Q: What does HSE06 (partly with r2SCAN force constants) + T-matrix and Boltzmann transport give for silicon-site gallium in 3C-SiC (charge -1, no free-carrier scattering, 1e20 defects/cm³) (remark: the same calculation in r2SCAN missed its lab check on dopants that give free carriers; the defect's scattering is probably a little low; may not be converged in the phonon mesh)?
A: The lattice thermal conductivity at 300 K (free paths limited by boundaries to 20 nm) is 31.6 W/(m K), the lattice thermal conductivity at 300 K (free paths limited by boundaries to 100 nm) is 71.5 W/(m K) and the lattice thermal conductivity at 300 K (free paths limited by boundaries to 1000 nm) is 125 W/(m K).

Task: estimate the r2SCAN + T-matrix and Boltzmann transport result for an oxygen interstitial defect in aluminum nitride AlN (charge +1, 1 unpaired electron, no free-carrier scattering, 1e20 defects/cm³, averaged over directions) (remark: this method missed its lab check on dopants that give free carriers; the defect's scattering is probably a little low; leaves out scattering by the defect's spin or reorientation).
Answer: lattice thermal conductivity at 300 K (free paths limited by boundaries to 20 nm) 28.9 W/(m K), lattice thermal conductivity at 300 K (free paths limited by boundaries to 100 nm) 61.0 W/(m K) and lattice thermal conductivity at 300 K (free paths limited by boundaries to 1000 nm) 110 W/(m K)

Q: What does PBEsol (partly with r2SCAN force constants) + T-matrix and Boltzmann transport give for zinc-site beryllium in zinc indium gallium oxide ZnInGaO4 (R3m) (ordered model, neutral, 1e20 defects/cm³, averaged over directions) (remark: the same calculation in r2SCAN missed its lab check; the real, disordered material conducts heat much less well)?
A: The lattice thermal conductivity at 300 K (free paths limited by boundaries to 20 nm) is 4.94 W/(m K), the lattice thermal conductivity at 300 K (free paths limited by boundaries to 100 nm) is 8.63 W/(m K) and the lattice thermal conductivity at 300 K (free paths limited by boundaries to 1000 nm) is 14.8 W/(m K).

Task: estimate the r2SCAN + T-matrix and Boltzmann transport result for oxygen-site sulfur in alpha-Al2O3 (neutral, averaged over directions) (remark: this method missed its lab check).
Answer: lattice thermal conductivity at 300 K (1e17 defects/cm³) 39.5 W/(m K), lattice thermal conductivity at 300 K (1e18 defects/cm³) 39.4 W/(m K), lattice thermal conductivity at 300 K (1e19 defects/cm³) 38.7 W/(m K), lattice thermal conductivity at 300 K (1e20 defects/cm³) 33.6 W/(m K) and lattice thermal conductivity at 300 K (1e21 defects/cm³) 20.9 W/(m K)

Q: What does r2SCAN + T-matrix and Boltzmann transport give for a substitutional palladium impurity in cubic diamond (C) (charge +2, no free-carrier scattering, 1e20 defects/cm³) (remark: this method missed its lab check on dopants that give free carriers)?
A: The lattice thermal conductivity at 300 K (free paths limited by boundaries to 20 nm) is 63.4 W/(m K), the lattice thermal conductivity at 300 K (free paths limited by boundaries to 100 nm) is 176 W/(m K) and the lattice thermal conductivity at 300 K (free paths limited by boundaries to 1000 nm) is 345 W/(m K).